Formula, Symmetry, Case, Method, Remark, Result
YSc2N3, Pmmn, "C substituting for N (next to 4 Sc and 2 Y), 4.17% C", optPBE-vdW, "doubtful: the moment doesn't fit the electron count, so bands are partly filled on this k-mesh", total magnetic moment per cell 0.629 μ_B; largest local magnetic moment (spin contribution) 0.118 μ_B
Mo2V2S5Se3, "P1, triclinic", "indium substitutional on molybdenum (In_Mo) (next to 3 S and 3 Se), 1-in-4 replacement", r2SCAN+D3(BJ), doubtful, total magnetic moment per cell 2.195 μ_B
Ga8Te3Se4S, "P1, triclinic", "bismuth substitutional on selenium (BiSe) (site 3 of 4), 1-in-8 replacement", HSE06+D3(BJ), doubtful, total magnetic moment per cell 0.500 μ_B; largest local magnetic moment (spin contribution) 0.074 μ_B
rock-salt calcia, "Fm-3m, cubic", "scandium substitutional on calcium (ScCa), 12.5% Sc substitution", r2SCANh, doubtful, total magnetic moment per cell 0.333 μ_B; largest local magnetic moment (spin contribution) 0.127 μ_B
Ga5Al3N8, R3m, "Eu substituting for Al (site 2 of 3), 11.1% Eu", PBE0, -, total magnetic moment per cell 6 μ_B; largest local magnetic moment (spin contribution) 5.948 μ_B
Mn3WO6, "R-3, rhombohedral", "neutral manganese monovacancy (VMn), 40 atoms/cell", r2SCAN, not the ground state, total magnetic moment per cell 53 μ_B; largest local magnetic moment (spin contribution) 4.280 μ_B
Ga3Se2S, "P3m1, trigonal", "phosphorus substitutional on selenium (PSe) (site 4 of 4), 1-in-12 replacement", HSE06+D3(BJ), doubtful, total magnetic moment per cell 1 μ_B
WSe2 (tungsten(IV) selenide), "P-6m2, hexagonal", "tantalum substitutional on tungsten (TaW) (site 1 of 3), 1-in-12 replacement", LDA, doubtful, total magnetic moment per cell 0.045 μ_B; largest local magnetic moment (spin contribution) 0.009 μ_B
Cs2Li4AsSb, "Pmm2, orthorhombic", "neutral antimony monovacancy (VSb), 32 atoms/cell", r2SCAN, -, total magnetic moment per cell 1 μ_B; largest local magnetic moment (spin contribution) 0.036 μ_B
InGaZnO4, R3m, "Er substituting for In, 1 in 4", LDA+U+SOC, doubtful, total magnetic moment per cell 2.85 μ_B; largest local magnetic moment (spin contribution) 2.813 μ_B; maximum magnitude of the site-projected orbital moment 4.802 μ_B
MgZn2S3, "P63mc, hexagonal", "chlorine substitutional on sulfur (ClS) (next to 3 Mg and 1 Zn), 16.7% Cl substitution", r2SCAN+rVV10, "doubtful: the moment doesn't fit the electron count, so bands are partly filled on this k-mesh", total magnetic moment per cell 0.714 μ_B; largest local magnetic moment (spin contribution) 0.116 μ_B
Ba2P7Br, "P21/m, monoclinic", "neutral phosphorus monovacancy (VP) (site 3 of 5), 40 atoms/cell", r2SCAN, -, total magnetic moment per cell 1 μ_B; largest local magnetic moment (spin contribution) 0.096 μ_B